* LiYCu4 intermetallic (F-43m, No. 216), Ag_Cu, 1 in 16: GGA-PBEsol lattice parameter along the a axis 7.095 angstrom, average distance from the dopant site to its 6 nearest neighbors 2.582 angstrom, lattice volume change on a per-atom basis 1.978 %